crystal; space group; method; result; experiment
Cu8O3Se; F-43m, no. 216; DFT-HSE06; "density 5.627 g/cm³; mean distance to the nearest neighbour 1.906 Å; lattice constant a 9.085 Å; mean distance from O to its 4 nearest neighbours 1.906 Å; mean distance from Se to its 4 nearest neighbours 2.149 Å"; -
LiFe2SiP; I4mm; DFT-r2SCAN; "density 4.550 g/cm³; mean distance to the nearest neighbour 2.318 Å; lattice constant a 3.760 Å; lattice constant c 9.176 Å; mean distance from the Li site to its 18 nearest neighbours 2.988 Å"; -
B3InP3Sb; R3m, no. 160; DFT-r2SCAN; "density 4.581 g/cm³; mean distance to the nearest neighbour 2.084 Å; lattice constant a 3.548 Å; lattice constant c 36.10 Å; mean distance from the B site to its 4 nearest neighbours 2.135 Å"; -
HfInZn; P4/nmm, no. 129; DFT-r2SCAN; "density 9.512 g/cm³; mean distance to the nearest neighbour 2.919 Å; lattice constant a 3.187 Å; lattice constant c 12.33 Å; mean distance from the In site to its 14 nearest neighbours 3.359 Å"; -
Ge2Sn3; Imma, no. 74; DFT-r2SCAN; "density 5.528 g/cm³; mean distance to the nearest neighbour 2.647 Å; lattice constant a 4.395 Å; lattice constant b 4.395 Å; lattice constant c 31.19 Å; mean distance from the Sn site to its 4 nearest neighbours 2.733 Å"; -
CaAuAl; P4/nmm; DFT-r2SCAN; "density 6.619 g/cm³; mean distance to the nearest neighbour 2.802 Å; lattice constant a 4.309 Å; lattice constant c 7.134 Å; mean distance from the Au site to its 4 nearest neighbours 2.615 Å"; -
In2Sn; P6_3/mmc, no. 194; DFT-r2SCAN; "density 7.162 g/cm³; mean distance to the nearest neighbour 3.122 Å; mean distance from the Sn site to its 11 nearest neighbours 3.349 Å"; -
TiNb2WN4; Pmm2; DFT-r2SCAN; "density 9.654 g/cm³; mean distance to the nearest neighbour 2.159 Å; lattice constant a 2.919 Å; lattice constant b 5.515 Å; lattice constant c 5.060 Å; mean distance from the W site to its 6 nearest neighbours 2.146 Å"; -
HfO9Sr3Ti2; P-3m1, no. 164; DFT-HSE06; "density 6.030 g/cm³; mean distance to the nearest neighbour 2.114 Å; lattice constant a 5.607 Å; lattice constant c 6.888 Å; mean distance from the Hf site to its 6 nearest neighbours 2.052 Å"; -
AlSb (aluminum antimonide); F-43m, no. 216; DFT-r2SCAN; "density 4.191 g/cm³; mean distance to the nearest neighbour 2.675 Å; lattice constant a 6.177 Å; mean distance from Al to its 4 nearest neighbours 2.675 Å"; density 4.26 g/cm³ (cubic, 298 K), a = 6.136 Å (sphalerite, 298 K)
As3CuTi2; P-4m2, no. 115; DFT-r2SCAN; "density 6.609 g/cm³; mean distance to the nearest neighbour 2.574 Å; lattice constant a 3.534 Å; lattice constant c 7.727 Å; mean distance from the Ti site to its 9 nearest neighbours 2.689 Å"; -
Al2S3; C2/m; r2SCAN+D3(BJ); "density 2.237 g/cm³; mean distance to the nearest neighbour 2.216 Å; lattice constant a 13.34 Å; lattice constant b 3.679 Å; lattice constant c 9.189 Å; β of the conventional cell 98.50 °"; Al2S3 (wurtzite, P63mc): density 2.55 g/cm³
Al3GaSc2; Pmm2, no. 25; DFT-r2SCAN; "density 3.707 g/cm³; mean distance to the nearest neighbour 2.693 Å; lattice constant a 3.194 Å; lattice constant b 4.410 Å; lattice constant c 7.650 Å; mean distance from the Ga site to its 3 nearest neighbours 2.538 Å"; -
Zr4ZnSiC2; P-6m2; DFT-PBEsol; "density 6.187 g/cm³; mean distance to the nearest neighbour 2.435 Å; lattice constant a 3.287 Å; lattice constant c 13.84 Å; mean distance from the Zn site to its 12 nearest neighbours 3.123 Å"; -
Ag2BSe4Tl; I-4, no. 82; DFT-r2SCAN; "density 6.440 g/cm³; mean distance to the nearest neighbour 2.301 Å; lattice constant a 5.929 Å; lattice constant c 10.96 Å; mean distance from the Tl site to its 4 nearest neighbours 2.703 Å"; -
IrMgNiSc; F-43m, no. 216; DFT-r2SCAN; "density 8.717 g/cm³; mean distance to the nearest neighbour 2.706 Å; lattice constant a 6.248 Å; mean distance from the Ni site to its 8 nearest neighbours 2.706 Å"; -
CaLaPb6; Fm-3m, no. 225; DFT-r2SCAN; "density 9.822 g/cm³; mean distance to the nearest neighbour 3.490 Å; lattice constant a 9.871 Å; mean distance from La to its 12 nearest neighbours 3.490 Å; mean distance from Ca to its 12 nearest neighbours 3.490 Å"; -
In3S2; R-3m; DFT-r2SCAN; "density 5.465 g/cm³; mean distance to the nearest neighbour 2.761 Å; lattice constant a 3.905 Å; lattice constant c 28.20 Å; mean distance from the In site to its first shell of neighbours 2.897 Å"; -
Br5GaNa4; I4/m, no. 87; DFT-HSE06; "density 3.325 g/cm³; mean distance to the nearest neighbour 2.981 Å; lattice constant a 9.602 Å; lattice constant c 6.080 Å; mean distance from the Na site to its 6 nearest neighbours 3.022 Å"; -
Mo2N5W3; P-6m2, no. 187; DFT-r2SCAN; "density 13.28 g/cm³; mean distance to the nearest neighbour 2.166 Å; lattice constant a 2.852 Å; lattice constant c 14.43 Å; mean distance from the Mo site to its 6 nearest neighbours 2.237 Å"; -
AlAuCaLi; Cmc2_1, no. 36; DFT-r2SCAN; "density 5.295 g/cm³; mean distance to the nearest neighbour 2.697 Å; lattice constant a 4.298 Å; lattice constant b 10.41 Å; lattice constant c 7.599 Å; mean distance from the Li site to its 12 nearest neighbours 3.101 Å"; -
InSiTe3; R-3, no. 148; r2SCAN+D3(BJ); "density 5.582 g/cm³; mean distance to the nearest neighbour 2.568 Å; lattice constant a 7.073 Å; lattice constant c 21.66 Å; mean distance from Si to its 4 nearest neighbours 2.459 Å"; -
Fe4NbRu; F-43m, no. 216; DFT-r2SCAN; "density 8.767 g/cm³; mean distance to the nearest neighbour 2.544 Å; lattice constant a 6.813 Å; mean distance from the Nb site to its 16 nearest neighbours 2.856 Å"; -
Cd5MgTe7Zn; Cm, no. 8; DFT-PBEsol; "density 5.539 g/cm³; mean distance to the nearest neighbour 2.751 Å; lattice constant a 32.45 Å; lattice constant b 4.542 Å; lattice constant c 6.410 Å; β of the conventional cell 101.4 °"; -
InN2Sc; R3m, no. 160; DFT-r2SCAN; "density 5.195 g/cm³; mean distance to the nearest neighbour 2.121 Å; lattice constant a 3.497 Å; lattice constant c 34.00 Å; mean distance from the In site to its 4 nearest neighbours 2.159 Å"; -
Al3Ru; C2/c, no. 15; DFT-r2SCAN; "density 5.074 g/cm³; mean distance to the nearest neighbour 2.554 Å; lattice constant a 5.203 Å; lattice constant b 11.48 Å; lattice constant c 4.716 Å; β of the conventional cell 122.2 °"; -
Ag2I4Pb; C2/m, no. 12; DFT-r2SCAN; "density 5.652 g/cm³; mean distance to the nearest neighbour 2.879 Å; lattice constant a 15.01 Å; lattice constant b 4.746 Å; lattice constant c 7.878 Å; β of the conventional cell 103.0 °"; -
Pt3Pd6Tl2Cd; C2/m; DFT-r2SCAN; "density 14.72 g/cm³; mean distance to the nearest neighbour 2.818 Å; lattice constant a 9.682 Å; lattice constant b 5.821 Å; lattice constant c 6.999 Å; β of the conventional cell 93.23 °"; -
ZrHfO4; I41/a; DFT-r2SCAN; "density 8.302 g/cm³; mean distance to the nearest neighbour 2.052 Å; lattice constant a 5.066 Å; lattice constant c 10.40 Å; mean distance from Hf to its 4 nearest neighbours 2.046 Å"; -
LiORb; P4/nmm, no. 129; DFT-PBEsol; "density 3.598 g/cm³; mean distance to the nearest neighbour 2.281 Å; lattice constant a 3.505 Å; mean distance from the Rb site to its 8 nearest neighbours 2.843 Å"; -
HfSe3TeZr; P3m1, no. 156; rVV10; "density 6.442 g/cm³; mean distance to the nearest neighbour 2.750 Å; lattice constant a 3.856 Å; lattice constant c 12.70 Å; mean distance from the Zr site to its 6 nearest neighbours 2.733 Å"; -
CHf2N3Nb2; Pmmm, no. 47; DFT-r2SCAN; "density 10.90 g/cm³; mean distance to the nearest neighbour 2.215 Å; lattice constant a 3.170 Å; lattice constant b 4.509 Å; lattice constant c 6.359 Å; mean distance from the Nb site to its 6 nearest neighbours 2.250 Å"; -